Calculated properties

PET-MAD-S 1.6 (machine-learned potential) run on CsAlTe₂ [I4/mcm, No. 140] finished: minimum optical phonon frequency ω_min at the Γ point (imaginary modes negative) = 39.06 1/cm
rVV10 run on Mg₂MnI₆ [P3̄1m, No. 162] finished: volume per atom = 34.2 A^3/atom
hybrid DFT (HSE06) run on CsCuF₃ (100) surface [P4/mbm, No. 127], d_slab = 9.7 Å finished: highest spin moment of any atom = 0.829 μB
DFT (PBEsol) run on fcc Ni, substitutional Ta, 1 out of 27 finished: DOS near E_F (about ±0.4 eV) = 1.452 states/eV per atom, spin polarisation near the Fermi level = -51.35 %, net μ_spin per cell = 12.12 μB, highest spin moment of any atom = 0.605 μB
DFT (r2SCAN) run on Ru₃RhAl₄ (110) surface [P4/mmm, No. 123], d_slab = 6.3 Å finished: DOS near E_F (about ±0.2 eV) = 0.708 states/eV per atom
DFT (r2SCAN) run on Ti₄MoAl₃ [Cm, No. 8], neutral Ti monovacancy (next to 2 Al, 2 Mo and 8 Ti), simulation box of 32 atoms finished: mean radial shift ⟨Δr⟩ of the defect's first neighbours (negative if inward) = -0.012 angstrom, maximum atomic displacement in the host lattice = 0.136 angstrom
r2SCAN+D4 run on AgBO₂ [C2/m, No. 12], neutral O monovacancy (site 1 of 2), 32-atom cell, chemical potentials of the pure elements finished: energy of formation = 5.11 eV
mTASK run on YAlO₂S [P4mm, No. 99] finished: calculated largest gap near E_F = 5.572 eV, calculated energy separation between the highest filled and lowest empty states = 5.572 eV
hybrid DFT (HSE06) run on Pd4CuAl3 [P4/mmm], (110) surface, 4.3 Å film finished: WF = 4.65 eV
r2SCAN+rVV10 run on PtPd₃Ni₄ (100) surface [I4/mmm, No. 139], d_slab = 3.8 Å finished: net spin moment = 0.68 μB per atom
r2SCAN+SOC run on YRh₃B₂ [P6/mmm, No. 191] finished: DOS near E_F (about ±0.4 eV) = 0.358 states/eV per atom
DFT (PBEsol) run on Sr4Hf2Ti2O11 [Pm] finished: DOS near E_F (about ±0.4 eV) = 0.275 states/eV per atom, excess enthalpy over a mechanical mixture of Pmm2 Sr₄Ti₄O₁₁ and Pmm2 Sr₄Hf₄O₁₁ = 17.08 meV atom⁻¹
SCAN+rVV10 run on AlB₂ (101̄1) surface [P6/mmm, No. 191], d_slab = 18.3 Å finished: calculated energy gap = 0.00 eV
r2SCAN+D3(BJ)-ATM run on Hf₄ZrS₂Se₈ [P3m1, No. 156], neutral Se monovacancy (site 6 of 8), simulation box of 45 atoms finished: calculated energy separation between the highest filled and lowest empty states = 0.000 eV
DFT (PBEsol) run on MgAg3ZnGa [P21/m], (001) surface, 8.9 Å film finished: DOS near E_F (about ±0.2 eV) = 0.335 states/eV per atom
HSE03 run on HfNiGe (110) surface [F4̄3m, No. 216], d_slab = 12.3 Å finished: calculated energy gap = 0.26 eV